Simulation summary

SCAN gives AuSn2 [Pbca] (-0.75% biaxial strain in the (001) plane) a near-Fermi-level density of states (DOS, window half-width ≈ 0.4 eV) of 0.359 states/eV per atom. vdW-DF-cx predicts that WNb$_{2}$CN$_{2}$ [Cm, monoclinic] has a near-Fermi-level density of states (DOS, window half-width ≈ 0.4 eV) of 0.135 states/eV per atom. PBE gives FeMoB [Fmmm, orthorhombic] (under biaxial strain of +3% in the (001) plane) a near-Fermi-level density of states (DOS, window half-width ≈ 0.4 eV) of 0.677 states/eV per atom, a highest spin magnetic moment among all atomic sites of 2.149 Bohr magnetons, a total energy per atom referenced to zero strain of 23.21 meV per atom and a ⟨σ$_{∥}$⟩ (tension positive) of 10.87 GPa. LDA gives spinel Ni$_{2}$CoS$_{4}$ (under 4 GPa pressure) a near-Fermi-level density of states (DOS, window half-width ≈ 0.4 eV) of 0.488 states/eV per atom. LDA predicts that cubic antiperovskite AgCu$_{3}$N (remark: doubtful) has a near-Fermi-level density of states (DOS, window half-width ≈ 0.4 eV) of 0.315 states/eV per atom. r²SCAN predicts that Sn$_{2}$WZrSe$_{4}$S$_{4}$ [C2/m, monoclinic] (under biaxial strain of -0.75% in the (100) plane) (remark: doubtful: the average over energy may be far from the value at the Fermi level itself, and can even change the other way) has a near-Fermi-level density of states (DOS, window half-width ≈ 0.4 eV) of 0.397 states/eV per atom. rev-vdW-DF2 predicts that Zr₄SSeTe₆ [P3m1] (on the lattice of Mo4SSeTe6) (remark: doubtful) has a near-Fermi-level density of states (DOS, window half-width ≈ 0.4 eV) of 0.887 states/eV per atom. PBE gives manganese ditelluride [Fd$\bar{3}$m, cubic] a near-Fermi-level density of states (DOS, window half-width ≈ 0.4 eV) of 0.517 states/eV per atom, a spin polarisation of the electronic states near the Fermi level of 7.58 %, a Voigt–Reuss–Hill shear modulus of 12.62 GPa, a Young's modulus E in the Hill approximation of 32.43 GPa, an elastic constant C$_{11}$ of 39.84 GPa and an elastic constant C$_{12}$ of 17.71 GPa. rSCAN gives Mo$_{3}$NbS$_{8}$ [P$\bar{6}$m2, hexagonal] a near-Fermi-level density of states (DOS, window half-width ≈ 0.4 eV) of 0.194 states/eV per atom. RPBE predicts that W$_{3}$Ti$_{2}$HfN$_{6}$ [P3m1, trigonal] has a near-Fermi-level density of states (DOS, window half-width ≈ 0.4 eV) of 0.394 states/eV per atom. PBE gives SiGe5Sb8 [Pm] a near-Fermi-level density of states (DOS, window half-width ≈ 0.4 eV) of 0.373 states/eV per atom. LDA predicts that AuAg9In2 [Cmmm] has a near-Fermi-level density of states (DOS, window half-width ≈ 0.4 eV) of 0.293 states/eV per atom.